DFT results

Compound, Case, Method, Remark, Result
clean α-Al2O3(0001), "surface Al atom (bonded to 3 O, and to Cl of the adsorbate; 0.4 Å above the adsorbate-free surface's top heavy atom; one of 3 alike) beside the adsorbed product of the step MoCl5 → MoCl4* + Cl*, areal coverage of 0.73 per square nanometer", HSE06 ΔSCF on r2SCAN+rVV10 geometries, "its lab check passed, but had no case like this; the product may have lower forms", ΔBE(Al 2p3/2) vs. the substrate peak 0.39 eV
bare AlN(10-10), "surface Al atom (bonded to 3 N, and to O of the adsorbate; 0.1 Å above the adsorbate-free surface's top heavy atom) beside reacted MoO2Cl2 (split into ClMoO2 (on Al and N) and Cl (on Al)), coverage 1.08 per nm²", HSE06 ΔSCF on r2SCAN+rVV10 geometries, "its lab check passed, but had no case like this; other products may be lower", ΔBE(Al 2p3/2) vs. the substrate peak 0.83 eV
pristine RuAl (110) facet, "surface Al atom (bonded to 6 Ru and 2 Al, and to O of the adsorbate; level with the adsorbate-free surface's top heavy atom) beside reacted MoO2Cl2 (split into Cl2MoO (on Al and Ru) and O (on Al and Ru)), areal coverage of 1.00 per square nanometer", RPBE ΔSCF on r2SCAN+rVV10 geometries, "its lab check passed, but had no case like this; other products may be lower", ΔBE(Al 2p3/2) vs. the substrate peak 0.43 eV
pristine NiAl (110) facet, "surface Al atom (bonded to 6 Ni and 2 Al, and to F of the adsorbate; 0.3 Å above the adsorbate-free surface's top heavy atom) beside reacted hexafluorobutadiene (split into 2 × F (on Al) and C4F4 (on Al and Ni)), areal coverage of 1.08 per square nanometer", RPBE ΔSCF on r2SCAN+rVV10 geometries, "its lab check passed, but had no case like this; other products may be lower", ΔBE(Al 2p3/2) vs. the substrate peak 0.18 eV
amorphous SiO2 surface with OH at an areal density of 4.1 nm⁻², "Al atom (in C4H10AlO; bonded to O and C, and to O of the surface) of reacted AlMe2(OiPr) (split into C4H10AlO (on O) and CH3 (on Si)), areal coverage of 0.69 per square nanometer", PBEsol ΔSCF on r2SCAN+rVV10 geometries, "not checked against measurements; one small patch, and a learned potential made the glass; the surface is metastable, as it has a lower form; other products may be lower", shift in aluminum 2p3/2 binding energy from that of aluminum bonded to O and 2 C in dimethylaluminium isopropoxide vapour 0.75 eV
"Ru(0001), with a full layer of H in fcc hollows", "Al atom (in C4H10AlO; bonded to O and C, and to 2 Ru of the surface) of reacted AlMe2(OiPr) (split into C4H10AlO (on Ru) and CH4 (with H from the slab, with no bond to the surface)), coverage 0.99 per nm²", RPBE ΔSCF on r2SCAN+rVV10 geometries, not checked against measurements; other products may be lower, "core-level Al 2p3/2 binding-energy shift (relative to Al bonded to O and 2 C in gaseous AlMe2(OiPr), after adding the adsorbate-free surface's work function) -1.94 eV"
bare Mo(110), "Al atom (bonded to 3 C, and to 3 Mo of the surface) of intact adsorbed AlEt3, coverage 0.89 per nm²", PBEsol ΔSCF on r2SCAN+rVV10 geometries, "not checked against measurements; at best metastable, as a reacted form is lower", "core-level Al 2p3/2 binding-energy shift (relative to Al bonded to 3 C in gaseous AlEt3, after adding the adsorbate-free surface's work function) -2.16 eV"
"Si(100)-(2×1) with every dimer capped by one OH and one H, the OH groups aligned on one side of the row", "Al atom (bonded to 2 C and Cl, and to O of the surface) of intact adsorbed AlMe2Cl, areal coverage of 0.85 per square nanometer", HSE06 ΔSCF on r2SCAN+rVV10 geometries, not checked against measurements, Al 2p3/2 binding energy shift relative to Al bonded to 2 C and Cl in gas-phase AlMe2Cl -2.64 eV
bare Rh(111), "Al atom (in CH3AlCl; bonded to C and Cl, and to 3 Rh of the surface) of reacted AlMe2Cl (split into CH3AlCl (on Rh) and CH3 (on Rh)), coverage 1.01 per nm²", RPBE ΔSCF on r2SCAN+rVV10 geometries, not checked against measurements; other products may be lower, "Al 2p3/2 XPS chemical shift vs. gas-phase Al(CH3)2Cl (its Al bonded to 2 C and Cl), corrected by adding the work function of the surface without the adsorbate -2.71 eV"
hydroxylated (-111) surface of monoclinic HfO2 with 2.3 terminal and 2.3 bridging OH groups per nm², "Al atom (bonded to 3 C, and to 2 O of the surface) of intact adsorbed AlMe3, areal coverage of 0.76 per square nanometer", r2SCAN ΔSCF on r2SCAN+rVV10 geometries, not checked against measurements, "EB(Al 2p3/2) − EB(Al 2p3/2, Al bonded to 3 C in gaseous AlMe3) -1.09 eV; initial-state part of the Al 2p3/2 shift (relative to Al bonded to 3 C in gaseous AlMe3) 0.46 eV; final-state (screening) part of the Al 2p3/2 shift (relative to Al bonded to 3 C in gaseous AlMe3) -1.55 eV"
a-Si3N4 with 4.3 NH2/nm² and 4.3 NH/nm², "Al atom (bonded to O and 2 C, and to N of the surface) of intact adsorbed AlMe2(OiPr), areal coverage of 0.86 per square nanometer", r2SCAN ΔSCF on r2SCAN+rVV10 geometries, "not checked against measurements; one small patch, and a learned potential made the glass; the surface is metastable, as it has a lower form", shift in aluminum 2p3/2 binding energy from that of aluminum bonded to O and 2 C in dimethylaluminium isopropoxide vapour -2.59 eV; initial-state part of the Al 2p3/2 shift (relative to Al bonded to O and 2 C in gaseous AlMe2(OiPr)) -1.36 eV; final-state (screening) part of the Al 2p3/2 shift (relative to Al bonded to O and 2 C in gaseous AlMe2(OiPr)) -1.23 eV